Computed values

Formula & Symmetry & Functional & Average surface energy of the equilibrium crystal shape from slabs relaxed with a machine-learned potential rather than DFT [J m-2] & Percentage area of the dominant form in the equilibrium habit, from slabs optimised with a machine-learned interatomic potential and not DFT [%] & Flatness of the Wulff polyhedron based on surface slabs relaxed only with a machine-learned force field & Wulff shape elongation (MLIP-relaxed slabs, no DFT relaxation) & Sphericity of the equilibrium crystal shape from slabs relaxed with a machine-learning potential rather than DFT \\
\hline
O$_{32}$Rb$_2$Ta$_{15}$ & R$\bar{3}$ & a learned potential, on slabs that it relaxed and DFT didn't & 1.43 & 24 & 1.21 & 1 & 0.95 \\